At the vdW-DF3-opt2 level, the (110) surface of SnGe2 in Imma (6.0 Å film, hydrogen-capped) shows an electron affinity χ of 3.4 eV.